Simulation summary

formula	case	method	remark	result
2×1-reconstructed Si(001) with rebonded SB steps, otherwise H-terminated	reaction Si2H6(g) → Si2H5* + H* (dissociative adsorption) at the two atoms of the upper terrace's last dimer (bare Si and bare Si), A = 4.73 nm² per surface cell	transition-state theory on HSE06-D3(BJ)//r²SCAN+rVV10	r2SCAN+rVV10 missed its lab check on barriers; a bare dimer is flat rather than buckled in some state	log10 of the rate of crossing the barrier in s⁻¹ (from the gas at 1 Torr, per free site, 400 °C) 4.0; log10 of the rate of crossing the barrier in s⁻¹ (from the gas at 1 Torr, per free site, 600 °C) 3.5; log10 of the rate of crossing the barrier in s⁻¹ (from the gas at 1 Torr, per free site, 800 °C) 3.2; log10 of the rate of crossing the barrier in s⁻¹ (from the gas at 1 Torr, per free site, 1000 °C) 3.0; log10 of the rate constant of crossing the barrier in s⁻¹ (from the adsorbed state, 400 °C) 10.1; log10 of the rate constant of crossing the barrier in s⁻¹ (from the adsorbed state, 600 °C) 10.3
a-SiO₂ (4.1 OH/nm²)	etch step (*O)2Si(OH)2 + H3PO4(g) → (*O)Si(OH)2(OPO(OH)2) + *OH (H3PO4 breaking the Si-O back bond; once the site has reacted with 1 H2O), Si center with Si-O distances of 1.61, 1.63, 1.63 and 1.63 Å before reaction, 1.63 Å bond cleaved, 1.45 nm² simulation cell	transition-state theory on RPBE//r²SCAN+rVV10	r2SCAN+rVV10 missed its lab check on barriers; a higher saddle may lie on the way; one patch of a glass that a learned potential made; one site of one small amorphous model; the surface is metastable, as it has a lower form	log10 of the rate of crossing the barrier in s⁻¹ (from the gas at 1 Torr, per free site, 250 °C) -12.0; log10 of the rate of crossing the barrier in s⁻¹ (from the gas at 1 Torr, per free site, 600 °C) -7.6; log10 of the rate constant of crossing the barrier in s⁻¹ (from the adsorbed state, 25 °C) -12.0; log10 of the rate constant of crossing the barrier in s⁻¹ (from the adsorbed state, 250 °C) -1.5; log10 of the rate constant of crossing the barrier in s⁻¹ (from the adsorbed state, 600 °C) 4.0
Cl-covered Si(001)-2×1, with one Ge atom just under the site	reaction H2(g) + Cl* → H* + HCl(g) (exchange with a surface group; the two bonds swap partners) at a surface Si atom, 2.36 nm² cell	transition-state theory on ωB97M-V//r²SCAN+rVV10	not checked against measurements	log10 of the rate of crossing the barrier in s⁻¹ (from the gas at 1 Torr, per free site, 400 °C) -11.5; log10 of the rate of crossing the barrier in s⁻¹ (from the gas at 1 Torr, per free site, 600 °C) -7.9; log10 of the rate of crossing the barrier in s⁻¹ (from the gas at 1 Torr, per free site, 800 °C) -5.6; log10 of the rate of crossing the barrier in s⁻¹ (from the gas at 1 Torr, per free site, 1000 °C) -4.0